Computed values

According to DFT-HSE06, the (11-20) surface plane of Ag2LiCl2Br (P3m1) (t_film = 3.8 Å) has a valence band maximum below the vacuum level of 7.20 eV.

At the PBE+D4 level, the (11-20) surface plane of PbSb2O6-type CaSb2O6 (t_film = 7.9 Å) shows a valence band maximum below the vacuum level of 7.07 eV.

At the DFT-PBEsol level, the (110) surface plane of CuScSe2 (I-42d) (t_film = 8.0 Å) shows a valence band maximum below the vacuum level of 5.86 eV.

At the DFT-PBE level, a 2D slab of ordered InTe0.75S0.25 (remark: doubtful) shows a valence band maximum below the vacuum level of 5.48 eV.

According to DFT-PBEsol, the (010) surface of BeHgZnTe3 (Cm) (8.5 Å film) has a valence band maximum below the vacuum level of 5.15 eV.

According to PBE+D3, the (001) surface of alpha-cristobalite SiO2 (P43212) (15.5 Å film) has a valence band maximum below the vacuum level of 7.85 eV. Experiment gives SiO2 (amorphous) an ionisation energy of 9.4 eV.

According to DFT (LDA), the (100) surface of Ge4Si (C2/m) (17.2 Å film, hydrogen-capped) has a valence band maximum below the vacuum level of 4.26 eV.

According to revPBE+D3(BJ), a (110)-cut slab of ZnTe (approximately 9 Å thick) has a valence band maximum below the vacuum level of 5.16 eV.

At the DFT-r2SCAN level, the (110) surface plane of ordered Sc0.5In0.5N (P4/mmm) (t_film = 11.4 Å) shows a valence band maximum below the vacuum level of 3.86 eV.

According to DFT-PBE, the (11-20) surface plane of MgSiO3 (R3c) (t_film = 7.3 Å) has a valence band maximum below the vacuum level of 6.67 eV.

At the DFT-r2SCAN level, the (100) surface of Cd5S4Se (Imm2) (4.2 Å film) shows a valence band maximum below the vacuum level of 6.17 eV.

According to DFT-r2SCAN, the (001) surface of β-Ga2O3 (C2/m) (5.6 Å film) has a valence band maximum below the vacuum level of 7.06 eV.

According to PBE+D3(BJ), a 2D slab of Bi3SbTe6 (Pm) (3L) (remark: doubtful) has a valence band maximum below the vacuum level of 4.87 eV.

According to DFT-PBE, the (110) surface plane of zinc-blende GaAs (F-43m) (t_film = 6.1 Å) has a valence band maximum below the vacuum level of 5.02 eV. In the lab, it shows an ionisation energy of 5.5 eV (zinc blende, single crystal, (110) face, cleaved in UHV).

At the DFT-PBEsol level, a sheet of Si3H (P-3m1) (2 layers) shows a valence band maximum below the vacuum level of 4.60 eV.

According to rVV10, a sheet of GeBiSbTe4 (R3m) (1 layer) (remark: doubtful) has a valence band maximum below the vacuum level of 4.83 eV.

At the DFT-PBE level, the (11-20) surface plane of ordered In0.5Ga0.5As (P3m1) (t_film = 8.4 Å) shows a valence band maximum below the vacuum level of 5.11 eV.

According to DFT-PBEsol, the (11-20) surface plane of CuPt-ordered GaAs0.5Sb0.5 (R3m) (t_film = 4.2 Å) has a valence band maximum below the vacuum level of 5.03 eV.

According to r2SCAN+rVV10, a 2D slab of 4H-SnS2 (3L) has a valence band maximum below the vacuum level of 6.98 eV. Experimentally, SnS2 (P-3m1) has an ionisation energy of 6.44 eV (single crystal, 300 K, slight surface contamination, possible band bending, XPS).

According to DFT-PBEsol, the (001) surface plane of MgZn2O3 (Immm) (t_film = 18.0 Å) has a valence band maximum below the vacuum level of 5.79 eV.

According to HSE03, a 2D slab of ZrSn2Se3S3 (remark: doubtful) has a valence band maximum below the vacuum level of 6.62 eV.

According to r2SCAN+D3(BJ), the (001) surface plane of Na2Be2O3 (P2_1/c) (t_film = 4.9 Å) has a valence band maximum below the vacuum level of 4.92 eV.

According to HSE06@PBE, the (100) surface of Na5Cl3I2 (C2/m) (18.4 Å film) has a valence band maximum below the vacuum level of 7.22 eV.

According to DFT-PBEsol, the (11-20) surface plane of ordered Cd0.5Mg0.5S0.5Te0.5 (P3m1) (t_film = 8.6 Å) has a valence band maximum below the vacuum level of 5.85 eV.

According to DFT-PBEsol, the (11-20) surface plane of ordered Mg0.2Cd0.6Zn0.2Te (R3m) (t_film = 6.8 Å) has a valence band maximum below the vacuum level of 5.34 eV.

According to SCAN, the (100) surface plane of ordered Mg0.8Zn0.2O (C2/m) (t_film = 17.2 Å) has a valence band maximum below the vacuum level of 4.42 eV.

At the rev-vdW-DF2 level, a 2D slab of SnBiSbTe4 (R3m) (2L) (remark: doubtful) shows a valence band maximum below the vacuum level of 5.03 eV.

At the rev-vdW-DF2 level, a 2D slab of ordered HfS0.5Se1.5 (Pm) (layer number N = 1) shows a valence band maximum below the vacuum level of 5.77 eV.

According to DFT-HSE06, a 2D slab of BiSbTe3 (R3m) (layer number N = 1) (remark: doubtful) has a valence band maximum below the vacuum level of 5.43 eV.

At the DFT-PBEsol level, the (100) surface plane of InAl2SbAs2 (Imm2) (t_film = 8.4 Å) shows a valence band maximum below the vacuum level of 4.96 eV.

According to DFT-PBE, a 2D slab of SiS2 has a valence band maximum below the vacuum level of 6.61 eV.

According to HSE06@PBE, a 2D slab of ordered SnS1.5Se0.5 (Cm) (layer number N = 1) (remark: doubtful) has a valence band maximum below the vacuum level of 6.96 eV.